{"formula": "vacant O site near the boundary between non-crystalline HfO2 and non-crystalline SiO2 (model 2)", "case": "5.3 Å into the amorphous SiO2 from interface 1, total charge 0, reaction: Si-Si + HF → Si-F + H-Si", "xc": "r2SCAN", "remark": "one path at one site in one model; only H's modes are counted; not checked against measurements", "zero-point correction to the forward barrier (with hydrogen) [eV]": -0.117, "zero-point correction to the forward barrier (with deuterium) [eV]": -0.083, "zero-point correction to the reverse barrier (with hydrogen) [eV]": -0.072, "zero-point correction to the reverse barrier (with deuterium) [eV]": -0.051, "zero-point correction to the reaction energy (with hydrogen) [eV]": -0.045, "zero-point correction to the reaction energy (with deuterium) [eV]": -0.032}
{"formula": "an As dangling bond (backed by two Ga and one In) near the interface of Al2O3 on In0.5Ga0.5As(110)", "case": "1.1 Å into the In0.5Ga0.5As from interface 2, the lower (110) face of In0.5Ga0.5As against Al2O3, total charge 0, reaction: As-H → bare As + H on a nearby anion", "xc": "r2SCAN", "remark": "one path at one site in one model; an end point may not be fully relaxed; more than one step, with one saddle converged; the path dips below its start; only H's modes are counted; not checked against measurements", "zero-point correction to the forward barrier (with hydrogen) [eV]": -0.080, "zero-point correction to the forward barrier (with deuterium) [eV]": -0.057, "zero-point correction to the reverse barrier (with hydrogen) [eV]": -0.154, "zero-point correction to the reverse barrier (with deuterium) [eV]": -0.109, "zero-point correction to the reaction energy (with hydrogen) [eV]": 0.074, "zero-point correction to the reaction energy (with deuterium) [eV]": 0.053}